Calculated properties

rev-vdW-DF2 predicts that an ordered monolayer of the phosphonic acid C8H19O3P (R-PO(OH)2 → RPO3H* + H*, R = octyl, H* on a surface anion) on adsorbate-free β-phase Ga₂O₃(010) (1.46 molecules/nm², 1 per cell) (remark: not checked against measurements; the uncoated surface has a lower, rebuilt form; protons moved, so the layer isn't quite the equation's product) has a reaction energy per molecule relative to the uncoated surface and gas-phase molecules (negative = favorable) of -4.99 eV and a grafting energy per unit area from the vapour onto the ungrafted surface (negative = favourable) of -7.3 eV/nm². optB88-vdW on rev-vdW-DF2 geometries gives an ordered monolayer of the phosphonic acid C11H25O3P (R-PO(OH)2 → RPO3H* + ½ H2, R = undecyl) on bare Ta(110) (3.72 molecules per nm², 2 per cell) (remark: not checked against measurements) a reaction energy per molecule relative to the uncoated surface and gas-phase molecules (negative = favorable) of -4.43 eV. BEEF-vdW on rev-vdW-DF2 geometries predicts that an ordered monolayer of the thiol C11H24OS (R-SH → RS* + ½ H2, R = 11-hydroxyundecyl) on bare Ni(111) surface (4.81 molecules/nm², 1 per cell) (remark: not checked against measurements) has a reaction energy per molecule relative to the uncoated surface and gas-phase molecules (negative = favorable) of -1.90 eV and a WF of the uncoated surface of 5.28 eV. rev-vdW-DF2 predicts that an ordered monolayer of the amine C4H11N (R-NH2 → RNH2*, R = butyl) on adsorbate-free RuAl(110) (3.19 molecules/nm², 2 per cell) (remark: not checked against measurements; r2SCAN+rVV10's magnetism here may be an artefact) has a reaction energy per molecule relative to the uncoated surface and gas-phase molecules (negative = favorable) of -1.38 eV, a grafting energy per unit area from the vapour onto the ungrafted surface (negative = favourable) of -4.4 eV/nm² and a WF of the uncoated surface of 4.94 eV.